* Al2GeNi2Ru (I4/mmm): DFT-LDA computed VBM–CBM gap 0.00 eV
* KRbS4Sb2 (C2), +1.6% biaxial strain parallel to (001), zero out-of-plane strain: HSE computed VBM–CBM gap 2.51 eV
* KCd2BO3BrCl (R3): HSE computed VBM–CBM gap 4.06 eV
* AgAsCa (F-43m): HSE (remark: doubtful: the gap is so narrow that the bands may be crossed or inverted) computed VBM–CBM gap 0.10 eV
* Ga4AlBSb6 (P3m1): r2SCAN0 (remark: doubtful) computed VBM–CBM gap 0.32 eV
* calcite (CCaO3), ε_biax = +2.25% in the (10-10) plane: HSE computed VBM–CBM gap 7.00 eV
* HfIrSn (F-43m): SCAN computed VBM–CBM gap 0.00 eV
* InAl4NAs4 (Imm2): PBE0+SOC computed VBM–CBM gap 1.90 eV
* CaCuO2 (Cmmm): r2SCAN+rVV10 computed VBM–CBM gap 0.00 eV [observed: CaCuO2 (P4/mmm): band gap 1.5 eV]
* IrRbS2 (P-3m1), lattice parameters set to KIrS2 values: DD-r2SCANH computed VBM–CBM gap 2.50 eV
* GeSi5 (Imm2), at p = 6 GPa: HSE12s computed VBM–CBM gap 0.97 eV
* In2SeSn (I-42d): DFT-LDA computed VBM–CBM gap 0.00 eV
* Al4CO4 (Cmc2_1), uniaxial [010] strain of -1%: DD-RSH-CAM computed VBM–CBM gap 6.67 eV
* AgGaMgS3 (Cm): HSE computed VBM–CBM gap 2.01 eV
* Al2Ba2Ga2S3Se5 (P1): GGA-PBEsol computed VBM–CBM gap 2.00 eV
* O6Ta2Zn (Imm2): HSE computed VBM–CBM gap 4.47 eV [observed: O6Ta2Zn (Pbcn): band gap 4.36 eV]